Calculated properties

(110)-oriented D03-ordered triiron aluminide surface, 6.1 Å thick film
functional: PBE
surface energy per unit area: 2.1 J/m²

(001)-oriented Ruddlesden-Popper barium orthoplumbate surface [I4/mmm], 6.6 Å thick film
functional: PET-OMAD-S (machine-learned potential)
surface energy per unit area: 0.6 J/m²